Calculated properties

With DFT-r2SCAN, we obtain for CoTiZr (#62) a computed VBM–CBM gap of 0.00 eV.